Computed values

| Formula | System | Functional | Remark | Activation barrier from reactants adsorbed at infinite separation [eV] |
|---|---|---|---|---|
| CH2CHCHCH2O + O → CH2CHCHCHO + OH reaction with all species adsorbed on Ru(0001) | - | optB88-vdW//rev-vdW-DF2 | the same calculation in rev-vdW-DF2 missed its lab check | 1.73 |
| the reaction H2O* + O* → 2 OH* on Al/Co-terminated CoAl(110) | - | optB88-vdW//rev-vdW-DF2 | the same calculation in rev-vdW-DF2 missed its lab check; a lower minimum lies just before the saddle; the top lies below the separated reactants or products | -0.06 |
| NH3 + Cl → NH2 + HCl reaction with all species adsorbed on Al/Ir-terminated IrAl(110) | - | RPBE//rev-vdW-DF2 | a lower minimum lies just before the saddle | 1.45 |
| CH2CH(CH)O + O → CH2CH(C)O + OH reaction with all species adsorbed on Rh(211) | - | RPBE//rev-vdW-DF2 | - | 1.52 |
| CH3NC(CH3)NCH + O → CH3NC(CH3)NC + OH reaction with all species adsorbed on Ni(111) | - | r²SCAN+rVV10//rev-vdW-DF2 | the same calculation in rev-vdW-DF2 missed its lab check | 1.30 |
| the reaction CHCHCHCHCH* + O* → CHCHCHCHC* + OH* on Co(0001) | - | optB88-vdW//rev-vdW-DF2 | the same calculation in rev-vdW-DF2 missed its lab check | 1.11 |
| reaction Me-amd* + O* → CH3NC(CH3)NCH2* + OH* on Ir(111) | Me-amd: N,N'-dimethylacetamidinate | r²SCAN+rVV10//rev-vdW-DF2 | the same calculation in rev-vdW-DF2 missed its lab check | 1.33 |
| RuF* + H* → Ru* + HF* on an Al-terminated RuAl(100) slab | - | rev-vdW-DF2 | this method missed its lab check; an earlier saddle may be higher | 1.29 |
| MoI4(a) + H(a) → MoI3(a) + HI(a) on tetragonal MoSi2(112) (Si-terminated) | - | r²SCAN+rVV10//rev-vdW-DF2 | the same calculation in rev-vdW-DF2 missed its lab check; close to its periodic image, so may depend on the cell's size; further bonds break past the saddle | 2.18 |
| the reaction HCl* + O* → OH* + Cl* on Si-terminated MnP-type RhSi(011) (axes b < a < c) | - | optB88-vdW//rev-vdW-DF2 | the same calculation in rev-vdW-DF2 missed its lab check | 0.05 |
| HI* + O* → OH* + I* on NbSi2 (10-12), Si-terminated surface | - | r²SCAN+rVV10//rev-vdW-DF2 | the same calculation in rev-vdW-DF2 missed its lab check; the surface itself rearranges | 0.11 |
| step H2* + F* → HF* + H* on the (110) facet of W | - | RPBE//rev-vdW-DF2 | - | 0.77 |
| hydrogen transfer step MeC(NiPr)2* + NH3* → MeC(NiPr)(NHiPr)* + NH2* on Cu(111) | HiPr-amd: N,N'-diisopropylacetamidine, iPr-amd: N,N'-diisopropylacetamidinate | rev-vdW-DF2 | this method missed its lab check | 0.81 |
| CH3CHO + O → CH3CO + OH reaction with all species adsorbed on Mo(110) | - | RPBE//rev-vdW-DF2 | a lower path, on which other bonds change too, may exist | 1.58 |
| reaction of an adsorbed fluorine atom with SiH4* to produce surface-bound SiH3 and HF species on the Si-terminated C49-TiSi2(021) facet (unit cell with a < c < b) | - | optB88-vdW//rev-vdW-DF2 | the same calculation in rev-vdW-DF2 missed its lab check; a lower path, on which other bonds change too, may exist | 1.46 |
| the reaction AlCl3* + ScBr3* → AlBrCl3* + ScBr2* on Al/Sc-terminated Al3Sc(111) | - | RPBE//rev-vdW-DF2 | only an estimate, as no saddle converged; further bonds break past the saddle; the top lies below the separated reactants or products | 0.79 |
| reaction of adsorbed TaHI4 with adsorbed H to form adsorbed TaI4 and adsorbed H2 on the Al-terminated (110) facet of Al3Ta | - | optB88-vdW//rev-vdW-DF2 | the same calculation in rev-vdW-DF2 missed its lab check | 1.18 |
| surface reaction H2O(ads) + O(ads) → 2 OH(ads) on Al/Ni-terminated NiAl(110) | - | rev-vdW-DF2 | this method missed its lab check | 0.26 |
| the reaction H2O* + I* → HI* + OH* on Si-terminated TaSi2(10-12) | - | optB88-vdW//rev-vdW-DF2 | the same calculation in rev-vdW-DF2 missed its lab check; the surface itself rearranges | 0.85 |
| reaction HCl* + O* → OH* + Cl* on Si-terminated tetragonal WSi2(112) | - | rev-vdW-DF2 | this method missed its lab check; the surface itself rearranges; a lower minimum lies just before the saddle; the top lies below the separated reactants or products | -0.06 |
| reaction NH3* + O* → NH2* + OH* on Ni/Si-terminated NiSi(010) (axes b < a < c) | - | rev-vdW-DF2 | this method missed its lab check | 0.49 |
| Pt(CH3)2* + H* → Pt(CH3)* + CH4* on the Si-terminated PtSi(011) surface (b < a < c) | - | optB88-vdW//rev-vdW-DF2 | the same calculation in rev-vdW-DF2 missed its lab check; a pose with a barely broken bond is lower; a much lower path may exist | 1.31 |
| surface reaction AlH(CH3)2F* + TiF3* ⟶ Al(CH3)2F* + TiHF3* on the Al-terminated Al3Ti(110) slab | - | RPBE//rev-vdW-DF2 | - | 0.36 |
| H2O + I → HI + OH reaction with all species adsorbed on Al/Rh-terminated RhAl(110) | - | RPBE//rev-vdW-DF2 | - | 1.37 |
| the reaction HfNCl2* + H* → HfNCl* + HCl* on Hf/N-terminated HfN(100) | - | rev-vdW-DF2 | this method missed its lab check; the program warned about an electronic state; freeing the products takes more than this barrier; a much lower path may exist; only an estimate, as no saddle converged; a reactant or product has no intact minimum | 3.05 |
| MoH* + H* → Mo* + H2* on an Si-terminated Mo3Si(110) slab | - | optB88-vdW//rev-vdW-DF2 | the same calculation in rev-vdW-DF2 missed its lab check; the saddle is only one stage's, and another may be higher; DFT didn't follow the whole path | 0.83 |
| reaction Al(CH3CH(CH2)CH3)3Cl* + Cu* → Al(CH3CH(CH2)CH3)2Cl* + Cu(CH3CH(CH2)CH3)* on Al-terminated θ-CuAl2(001) | - | RPBE//rev-vdW-DF2 | the surface itself rearranges; the saddle is only one stage's, and another may be higher; DFT didn't follow the whole path; the saddle is mainly another motion than the bond's breaking | 0.33 |
| NH3 + Cl → NH2 + HCl reaction with all species adsorbed on Co/Si-terminated CoSi(100) | - | optB88-vdW//rev-vdW-DF2 | the same calculation in rev-vdW-DF2 missed its lab check | 1.15 |